Simulation summary

Within vdW-DF2, GaPdSrBa (space group R3m) (external pressure of 6 GPa) is found to have a density of states N(E) averaged over approximately EF ± 0.2 eV of 0.803 states/eV per atom and a ⟨vF⟩ of 2.939 10⁵ m/s.
Within r²SCAN+SOC, RhVSb (space group F-43m) is found to have a density of states N(E) averaged over approximately EF ± 0.2 eV of 0.690 states/eV per atom, a maximum spin magnetic moment on a single atom of 1.265 Bohr magnetons and a maximum magnitude of the site-projected orbital moment of 0.022 Bohr magnetons.
Within OFR2, TiZrCrRu (space group P4mm) is found to have a density of states N(E) averaged over approximately EF ± 0.2 eV of 0.852 states/eV per atom, a ⟨vF⟩ of 3.432 10⁵ m/s, a near-EF spin polarization of -65.48 % and a maximum spin magnetic moment on a single atom of 1.823 Bohr magnetons.
MgZr3Pt2AuAl2 (space group Amm2) was studied in r²SCAN+SOC, where its density of states N(E) averaged over approximately EF ± 0.2 eV equals 0.344 states/eV per atom.